First-principles data

Compound  System  Theory  Remark  Result
a Si dangling bond (backed by three O) with added OH near the interface of nitrided SiO2 on Si(001)  5.9 Å into the amorphous SiO2 from interface 1  DFT (r2SCAN)  one site in one model; the site was built around H, so may be tight; a lower structure may be missing; not checked against measurements  passivation reaction energy (negative if exothermic) exchanging atoms with O2 molecules and H2 molecules (Fermi level at mid-gap of Si) -5.20 eV; energy of the passivation reaction consuming H2O and liberating 1/2 H2, for a Fermi level in the middle of the Si gap (negative values exothermic) -2.72 eV
Ga dangling bond (backed by three N) with added OH near the interface of Al2SiO5 on GaN(0001)  depth 0.8 Å in the GaN, Ga-polar (0001) face against Al2SiO5, interface 1  DFT (r2SCAN)  one site in one model; the site was built around H, so may be tight; a lower structure may be missing; the passivant also bonds to other atoms; not checked against measurements  passivation reaction energy (negative if exothermic) exchanging atoms with O2 molecules and H2 molecules (Fermi level at mid-gap of GaN) -2.83 eV; passivation reaction energy (negative if exothermic) from H2O, releasing 1/2 H2 (Fermi level at mid-gap of GaN) -0.35 eV
Ga dangling bond (backed by three N) with added OH near the interface of SiO2 on the polar faces of GaN  depth 0.7 Å in the GaN, Ga-polar (0001) face against SiO2, interface 1  HISS  one site in one model; the site was built around H, so may be tight; a lower structure may be missing; the defect moves or rebonds away from this site; not checked against measurements  passivation reaction energy (negative if exothermic) exchanging atoms with O2 molecules and H2 molecules (Fermi level at mid-gap of GaN) -4.11 eV; passivation reaction energy (negative if exothermic) from H2O, releasing 1/2 H2 (Fermi level at mid-gap of GaN) -1.35 eV
Si dangling bond (backed by two Si and one O) with added OH near the interface of La-doped HfO2/SiO2 on Si(001)  0.4 Å above the lower Si(001)/SiO2 interface, in the Si, interface 4  hybrid DFT (HSE06)  one site in one model; the site was built around H, so may be tight; a lower structure may be missing; not checked against measurements  passivation reaction energy (negative if exothermic) exchanging atoms with O2 molecules and H2 molecules (Fermi level at mid-gap of Si) -4.78 eV; energy of the passivation reaction consuming H2O and liberating 1/2 H2, for a Fermi level in the middle of the Si gap (negative values exothermic) -2.16 eV
C dangling bond (backed by three C, a C on a Si site of the top layer) with added OH near the interface of SiO2 on the polar faces of 4H-SiC (model 4)  1.1 Å deep in 4H-SiC, interface 1, Si-face (0001) 4H-SiC/SiO2  HISS  one site in one model; the site was built around H, so may be tight; a lower structure may be missing; not checked against measurements  passivation reaction energy (negative if exothermic) exchanging atoms with O2 molecules and H2 molecules (Fermi level at mid-gap of 4H-SiC) -3.48 eV; passivation reaction energy (negative if exothermic) from H2O, releasing 1/2 H2 (Fermi level at mid-gap of 4H-SiC) -0.72 eV
Si dangling bond (backed by two Si and one Ge) with added OH near the interface of HfO2/SiO2 on Si0.75Ge0.25(001) strained to Si  0.5 Å into the Si0.75Ge0.25 from interface 1, its upper (001) face against SiO2  DFT (r2SCAN)  one site in one model; the site was built around H, so may be tight; a lower structure may be missing; not checked against measurements  passivation reaction energy (negative if exothermic) exchanging atoms with O2 molecules and H2 molecules (Fermi level at mid-gap of Si0.75Ge0.25) -4.29 eV; passivation reaction energy (negative if exothermic) from H2O, releasing 1/2 H2 (Fermi level at mid-gap of Si0.75Ge0.25) -1.80 eV
Si dangling bond (backed by two Si and one O) with added OH near the interface of Al2O3 on Si(001)  0.6 Å above the lower Si(001)/Al2O3 interface, in the Si, interface 2  DFT (r2SCAN)  one site in one model; the site was built around H, so may be tight; a lower structure may be missing; the passivant also bonds to other atoms; not checked against measurements  passivation reaction energy (negative if exothermic) exchanging atoms with O2 molecules and H2 molecules (Fermi level at mid-gap of Si) -4.67 eV; energy of the passivation reaction consuming H2O and liberating 1/2 H2, for a Fermi level in the middle of the Si gap (negative values exothermic) -2.19 eV
Si dangling bond (backed by two Si and one O) with added OH near the interface of HfO2 on Si(001)  at a depth of 0.5 Å in Si, measured from interface 1 between its upper (001) face and HfO2  hybrid DFT (HSE06)  one site in one model; the site was built around H, so may be tight; a lower structure may be missing; not checked against measurements  passivation reaction energy (negative if exothermic) exchanging atoms with O2 molecules and H2 molecules (Fermi level at mid-gap of Si) -4.78 eV; energy of the passivation reaction consuming H2O and liberating 1/2 H2, for a Fermi level in the middle of the Si gap (negative values exothermic) -2.17 eV
a Ge dangling bond (backed by three Ge) with added OH near the interface of Al2O3 on Ge(001)  0.5 Å into the Ge from interface 2, the lower (001) face of Ge against Al2O3  DFT (r2SCAN)  one site in one model; the site was built around H, so may be tight; a lower structure may be missing; not checked against measurements  passivation reaction energy (negative if exothermic) exchanging atoms with O2 molecules and H2 molecules (Fermi level at mid-gap of Ge) -2.98 eV; energy of the passivation reaction consuming H2O and liberating 1/2 H2, for a Fermi level in the middle of the Ge gap (negative values exothermic) -0.50 eV
Si dangling bond (backed by two N and one O) with added OH near the interface of Si4O5N2 on Si(001)  4.1 Å into the a-Si4O5N2 from interface 1  HISS  one site in one model; the site was built around H, so may be tight; a lower structure may be missing; not checked against measurements  passivation reaction energy (negative if exothermic) exchanging atoms with O2 molecules and H2 molecules (Fermi level at mid-gap of Si) -4.01 eV; energy of the passivation reaction consuming H2O and liberating 1/2 H2, for a Fermi level in the middle of the Si gap (negative values exothermic) -1.25 eV